DFT results

1. α-Al2O3 in R-3c, cobalt-for-aluminum substitution, charge -2, spin 1, about C3 symmetry, nucleus: Co with 6 O at 2.04 to 2.18 Å, part of the defect and with the most spin: DD-PBE0 on HSE06 geometries (remark: not checked against measurements) quadrupole coupling eQVzz/h of ⁵⁹Co 6.07 MHz
2. isolated slab with 6 metal-atom layers built from bulk P21/c Hf0.5Zr0.5O2 in the (100) orientation, Hf and Zr on alternate atomic planes, top and bottom surfaces each with 1 × (2 F in place of one O) per 27 Å² cell: r2SCAN+rVV10 (remark: not checked against measurements) surface stress along the cell's 5.21 Å edge (positive if tensile) 0.72 N/m, surface stress perpendicular to the cell's 5.21 Å edge (positive if tensile) 0.32 N/m, magnitude of the shear surface stress along the cell's 5.21 Å edge 0.02 N/m
3. InGaZnO4 (amorphous, surface OH: 6.9 nm⁻²), band of the W-F stretch of F bonded to W (the higher in wavenumber of 2 such; one mode per cell) at the reacting site after the step O-H* + O-WF5* → (O)2WF4* + HF (earlier: WF6 binds at O-H and loses F as HF), cell covering 1.2 square nanometres: r2SCAN+rVV10 (remark: such values missed their lab check in r2SCAN+rVV10; one small patch, and a learned potential made the glass; the product may have lower forms) harmonic wavenumber 692 cm-1, harmonic wavenumber with D in place of H 688 cm-1
4. a-InZnO (In:Zn = 1:2), Zn atom (bonded to 5 O; to 4 O without the defect; 3.92 Å from the defect) at interstitial H (charge -1; as H on metal; nearest metals Zn at 1.6 Å, In at 1.8 Å, Zn at 2.4 Å, Zn at 2.9 Å and Zn at 3.1 Å): LAK on r2SCAN geometries (remark: such values missed their lab check; a learned potential made the glass; usually not the lowest form at this charge; the sign means little, as η is near 1) quadrupole coupling C_Q of ⁶⁷Zn -24.2 MHz
5. monoclinic HfO2(010) between W(110) electrodes with 5.6 more O per nm², W atom (bonded to 2 O at 1.96 to 2.19 Å and 8 W at 2.71 to 3.31 Å; bonded to the added O; in the electrode's outer plane) at interstitial O (1.3 Å outside the electrode's outer plane) in a stack: LAK ΔSCF on r2SCAN geometries (remark: atoms' shifts narrowly missed their lab check; one small model of the interface) core-level W 4f7/2 binding energy (from the Fermi level, calibrated to one measured line) 31.79 eV, core-level W 4f binding-energy shift (relative to the mean line inside the electrode without the defect) 0.64 eV
6. amorphous In-Ga-Zn oxide (In:Ga:Zn = 2:3:1), O atom (bonded to 2 Ga and 2 Zn; 3.09 Å from the defect) at interstitial H (charge +1; as a hydroxyl; nearest metals In at 2.5 Å, In at 2.6 Å, In at 2.8 Å, In at 2.9 Å and Ga at 3.1 Å): r2SCAN (remark: such values missed their lab check; a learned potential made the glass) quadrupole coupling C_Q of ¹⁷O 3.71 MHz, field-gradient asymmetry η 0.79
7. a-In–Ga–Zn–O with cation ratio In:Ga:Zn = 1:1:2, O atom (bonded to 2 In and 1 Ga; 2.98 Å from the defect) at an O vacancy holding one H (charge -1; as H on metal; the missing O was bonded to 2 In and 2 Zn; nearest metals Zn at 1.7 Å, Zn at 2.0 Å, In at 2.1 Å, In at 2.1 Å and In at 3.1 Å): LAK on r2SCAN geometries (remark: such values missed their lab check; a learned potential made the glass; it may ionize in a larger cell; metals trap two of the electrons, and in HSE06 such forms are almost never as stable as charge +1) quadrupole coupling C_Q of ¹⁷O 5.26 MHz
8. the reaction H2O* → OH* + H* on Si-terminated Mo3Si(110) precovered with 17.7 O per nm², 1.35 nm² cell: harmonic transition-state theory on RPBE//rev-vdW-DF2 (remark: the surface itself rearranges; the layer rearranges into a lower form than its reference; the layer has a lower arrangement that the search missed; the barrier may be far too high, as the path may not begin at the reactant's lowest pose; counts from the reactant's rearranged layer; the top may be too high, as its layer is in a higher form than the reactant's; may include a further rebuilding of the surface; only an estimate, as no saddle converged; may be too fast, as any rise to the separated fragments isn't counted) log10 of the forward rate constant in s⁻¹ (200 °C) -14.7, log10 of the forward rate constant in s⁻¹ (300 °C) -9.9, log10 of the forward rate constant in s⁻¹ (400 °C) -6.5
9. bare Pt(111) surface, surface Pt atom (bonded to 9 Pt, and to Si of the adsorbate; 0.2 Å above the adsorbate-free surface's top heavy atom; one of 2 alike) beside the adsorbed product of the step SiMe3* → SiMe2* + Me* (earlier: SiMe3(NMe2) dissociates at its bond to NMe2), adsorbed at an areal density of 0.94/nm²: RPBE ΔSCF on r2SCAN+rVV10 geometries (remark: its lab check passed, but had no case like this; the program warned about the relaxation's electronic state; the product may have lower forms) core-level Pt 4f7/2 binding energy (from the Fermi level, calibrated to one measured line) 71.34 eV, core-level Pt 4f7/2 binding-energy shift (relative to the substrate's own line) 0.28 eV
10. bilayer of α-In2Se3-type Al2Te3 (fourfold side up) on α-In2Se3-type Al2Te3 (fourfold side down) in AbBcA BcAaB stacking, anion positions in capital letters, lowest atomic plane first: LDA (remark: not checked against measurements) calculated band gap 0.66 eV
11. splitting of CH3N(CH3)CH2CHN(CH3)CH3* into CH3N(CH3)CH2CH* and N(CH3)2* on the (010) face of NiSi terminated by nickel and silicon (b the shortest axis, c the longest): optB88-vdW//rev-vdW-DF2 (remark: not checked against measurements) reaction energy (each species adsorbed separately) -0.82 eV
12. wurtzite ZnO in P63mc, Ag on Zn's site next to Al on Zn's site, charge 0, atom: O with 1 Al at 1.74 Å, 2 Zn at 1.97 to 1.98 Å and 1 Ag at 2.37 Å, 1.7 Å from the defect: PBEsol ΔSCF on r2SCAN geometries (remark: such values missed their lab check) core-level O 1s binding-energy shift (relative to the perfect crystal) -0.01 eV